NbO [Pm-3m], (110) surface, 10.9 Å film by GGA-PBEsol => surface energy per unit area 2.40 J/m²